First-principles data

DFT-PBEsol predicts that a (0 0 1)-oriented surface of CeRuSn [C2/m] (4.8 Å thick film) (remark: doubtful: the average over energy may be far from the value at the Fermi level itself, and can even change the other way) has a density of states within about 0.2 eV of the Fermi level of 1.188 states/eV per atom.
r²SCAN+rVV10 predicts that an As_Ge center (site 1 of 3) in La2Ni3MnGe4 [P-4m2] (1 of 16 replaced) has a density of states within about 0.4 eV of the Fermi level of 0.526 states/eV per atom, a spin polarisation near the Fermi level of 4.22 %, a net spin moment of the cell of 13.95 μB and a largest spin moment on one atom of 3.774 μB.